HfTaSnSe6 (space group Cm), under 4.5 GPa | r²SCAN+D3(BJ) | longest center-to-vertex distance in the Ta coordination polyhedron: 2.591 Å | volumetric change: -9.607 %
Si2CN4 (space group Aea2), -4.5% (010) biaxial strain | GFN1-xTB (tight binding) | harmonic average of the effective mass of holes over crystal directions: 2.443 m₀ | strain energy: 31.34 meV/atom | ⟨σ_∥⟩ (tension positive): -7.762 GPa
Hf6CoSe2 (space group P-62m), uniaxial strain ∥ [1-100]: +2.4% | r2SCAN meta-GGA | length of lattice vector a: 7.562 Å | c-axis lattice parameter: 3.467 Å | crystal density: 12.65 g/cm3 | ⟨d_NN⟩: 2.698 Å | shortest Co–neighbor distance in the first coordination shell: 2.510 Å | longest center-to-vertex distance in the Co coordination polyhedron: 2.530 Å
Ag2ZnSiS2Te2 (space group Pm) | HSE06 hybrid DFT | crystal density: 5.145 g/cm3 | ⟨d_NN⟩: 2.370 Å | length of lattice vector a: 7.427 Å | lattice constant b: 8.110 Å | c-axis lattice parameter: 7.479 Å | angle β between the conventional lattice vectors a and c: 115.8 °
Mg8SnSi3O16 (space group Pm) | DFT (PBEsol) | harmonic average of the effective mass of holes over crystal directions: 2.155 m₀ | median optical transition energy: 10.93 eV
K2Pb2AsP (space group R3m) | r²SCAN+rVV10 | m_e*: 0.19 m₀
W3NbAl2N2 (space group P3m1) | PET-MAD-S 1.6 (machine-learned potential) | shear modulus (VRH average): 126.5 GPa | polycrystalline Young's modulus (Hill): 319.0 GPa | C11: 362.5 GPa | C12: 163.3 GPa | C13: 122.4 GPa | C33: 467.8 GPa
Li2MnGeSe4 (space group I-42m) | r2SCAN meta-GGA | m_e*: 0.88 m₀